overlayer of Cl atoms on the mixed Mo/Si termination of tetragonal MoSi<sub>2</sub>(110), A = 1.25 nm² / rev-vdW-DF2 (remark: not checked against measurements) / mean formation energy per adsorbate (0.8 per nm², against Cl2(g)) -2.31 eV / mean formation energy per adsorbate (3.2 per nm², against Cl2(g)) -2.19 eV / mean formation energy per adsorbate (5.6 per nm², against Cl2(g)) -2.10 eV / mean formation energy per adsorbate (7.2 per nm², against Cl2(g)) -1.96 eV / mean formation energy per adsorbate (8.8 per nm², against Cl2(g)) -1.85 eV / mean formation energy per adsorbate (9.6 per nm², against Cl2(g)) -1.79 eV